First-principles data

## PtPb2O2F2 (#139)
r²SCAN results
calculated density: 10.20 g/cc
average distance from each atom to its closest neighbor: 2.327 Å
cell length a: 4.089 Å
unit cell dimension c: 13.24 Å
mean bond length between the Pb site and its 8 nearest neighbours: 2.633 Å